CuGa2AsSe2 in Cm was studied in r²SCAN, where its magnetic moment equals 0.0 μB per atom.
Within r2SCAN+U, Ni₂Te₃O₈ in C2/c is found to have a magnetic moment of 0.0 μB per atom.
Within r²SCAN, Nb₂W₃ in I4/mmm is found to have a magnetic moment of 0.0 μB per atom.
LuAg8Mg16Ga7Te32 in I-42m was studied in HSEsol, where its magnetic moment equals 0.0 μB per atom.
LaMoO₄ in P2₁/c was studied in r²SCAN, where its magnetic moment equals 0.0 μB per atom.
Sc₂MgHf in R-3m was studied in r²SCAN (remark: the magnetic order is undecided), where its magnetic moment equals 0.0 μB per atom.
YCuTeS in P2₁/c was studied in r2SCAN+rVV10, where its magnetic moment equals 0.0 μB per atom.
Within r²SCAN, Cd₃SeS₂ in Fdd2 is found to have a magnetic moment of 0.0 μB per atom.
Within r2SCAN+rVV10, BaMnF5 in P212121 (remark: the magnetic order is undecided) is found to have a magnetic moment of 0.6 μB per atom.
Within r²SCAN, AgHf₈Ti₁₅O₄₈ in Cm (remark: the magnetic order is undecided) is found to have a magnetic moment of 0.0 μB per atom.
Within r²SCAN, Fe3InSn2 in P6/mmm is found to have a magnetic moment of 0.0 μB per atom.
Within r2SCANh, Cu₁₆Zn₈HfSi₇S₃₂ in Cm is found to have a magnetic moment of 0.0 μB per atom.
Within r²SCAN, Ag₈Al₈OS₁₅ in C2 is found to have a magnetic moment of 0.0 μB per atom.
Within HSE, SrMg₃SnN₄ in Cm is found to have a magnetic moment of 0.0 μB per atom.
Within r²SCAN, Cs2LiNbO4 in Cmc21 is found to have a magnetic moment of 0.0 μB per atom.
Cu2HgSnS4 in I-4 was studied in r2SCAN+rVV10, where its magnetic moment equals 0.0 μB per atom.
Sr₄HfO₆ in R-3c was studied in r2SCAN0, where its magnetic moment equals 0.0 μB per atom.
Within r²SCAN, Sr₂Mg₂Zn₁₅ in R-3m is found to have a magnetic moment of 0.0 μB per atom.
Within r²SCAN, Ba4As3 in I-43d is found to have a magnetic moment of 0.1 μB per atom.
CuB2O4 in I-42d was studied in r2SCAN+U (remark: the magnetic order is undecided), where its magnetic moment equals 0.1 μB per atom.
Within r²SCAN, Dy₂InSi₂ in Pbam (remark: 4f moments left out) is found to have a magnetic moment of 0.0 μB per atom.
Within r2SCAN+rVV10, CrIrSb₄C₆O₆F₂₆ in P1 (remark: the magnetic order is undecided) is found to have a magnetic moment of 0.1 μB per atom.
Be₃₂OSe₃₁ in P-43m was studied in r²SCAN, where its magnetic moment equals 0.0 μB per atom.
calcium zinc oxysulfide (CaZnOS) in P6₃mc was studied in r2SCAN+rVV10, where its magnetic moment equals 0.0 μB per atom.
NiPtSi in F-43m was studied in r²SCAN, where its magnetic moment equals 0.0 μB per atom.
Within r2SCAN+rVV10, ZnAs2 in P21/c is found to have a magnetic moment of 0.0 μB per atom.
Within HSEsol, hexagonal zinc metatitanate is found to have a magnetic moment of 0.0 μB per atom.
Sr4LaO(BO3)3 in Cm was studied in r²SCAN, where its magnetic moment equals 0.0 μB per atom.
NaCl-type hafnium(IV) carbide was studied in r²SCAN, where its magnetic moment equals 0.0 μB per atom.
Within r²SCAN, yttrium monochloride (YCl) in R-3m (remark: the magnetic order is undecided) is found to have a magnetic moment of 0.4 μB per atom.
Within MS2, Pd₁₅InBi₄ in P4/mmm is found to have a magnetic moment of 0.0 μB per atom.
Within r2SCAN+rVV10, Sc₂RhGa in P4/mmm is found to have a magnetic moment of 0.0 μB per atom.